Computed values

ordered WSi₀.₅Ge₁.₅ [Amm2], (010)-oriented surface, 9.4 Å thick film; DFT-PBE; electron work function 4.42 eV
La₂H₅ [I4₁/amd], neutral H monovacancy (VH) (12-fold site), La-rich limit, 28-atom supercell; DFT (LDA) (remark: doubtful: it includes the strain energy of another functional's geometry); defect formation enthalpy ΔH_f -0.43 eV